SnHg3S4 (space group P-43m), +2% biaxial strain in the (001) plane, other dimensions held
functional: DFT-r2SCAN
elastic strain energy: 7.157 meV/atom
half-trace of the in-plane stress tensor (compression negative): 1.976 GPa